formula, space group, system, method, result
BaPd2In3, Cmcm, -, r2SCAN, formation energy -0.64 eV atom⁻¹
TiSn7O16, Pmmm, -, r2SCAN+rVV10, formation energy -2.12 eV atom⁻¹
YSb3Te6, P21/m, -, r2SCAN+rVV10, bulk elastic modulus 29 GPa
Mg3Ta2O8, C2/c, -, "the study of doping limits (r2SCAN, against HSE06's band edges)", n-type Fermi-level pinning position below the conduction band edge 1.04 eV
K2NaAlF6, Fm-3m, -, r2SCAN, shear modulus 34 GPa; Young modulus 84 GPa
MgBC, P-6m2, (0001) surface, r2SCAN, work function φ 3.88 eV
BiGa2S4, P4/nnc, -, r2SCAN+rVV10, formation energy -0.72 eV atom⁻¹
Ca8NiPt7F48, R-3, -, r2SCAN0, magnetization M 0.00 μ_B/atom
uvarovite (Ca3Cr2Si3O12), -, -, r2SCAN+U, maximum atomic magnetic moment μ_max 2.46 Bohr magnetons; saturation magnetization 0.00 T; energy by which FM order is favored over the best competing order -1 meV per magnetic atom
Hg2NiTeO6, R-3, -, r2SCAN+U+rVV10, maximum atomic magnetic moment μ_max 1.72 Bohr magnetons; saturation magnetization 0.00 T; energy by which FM order is favored over the best competing order -7 meV per magnetic atom
HfTi3N, C2/m, (22-1)-oriented surface, r2SCAN, work function φ 3.95 eV
Na2Ag2Zn15, R-3m, -, r2SCAN, shear modulus 37 GPa; Young modulus 94 GPa